Q: What does r2SCAN+rVV10 give for the reaction O-AlBr2* + H2O → O-AlBr(OH)* + HBr (co-reactant's ligand exchange; following O-H* + AlBr3 → O-AlBr2* + HBr; the grafted Al is bonded to one O and two OH of the surface) on hydroxylated α-Al2O3(0001), with 15.3 bridging OH per nm² (1.37 nm² cell) (remark: this method missed its lab check on barriers; a lower path may exist; other bonds change too; the saddle may be that of another motion)?
A: The overall activation energy, largest rise from any state to a later one, with desorption included is 1.04 eV.

Q: What does r2SCAN+rVV10 give for the ligand transfer F* + AlCl(CH3)2 → Cl* + AlF(CH3)2, which hands Cl to a top Zr atom (originally bonded to 5 F and 3 O; already with 1 Cl in place of as many F) on F-terminated m-ZrO₂(1̄11) (18.0 F nm⁻²) (cell area 1.33 nm²) (remark: this method missed its lab check on barriers; a lower path may exist; a more strongly bound state lies off this path; the ligand ends on another atom; the starting surface has a lower form; the surface is metastable, as it has a lower form)?
A: The overall energy barrier, desorption included (largest energy rise from any state to any later state) is 1.54 eV.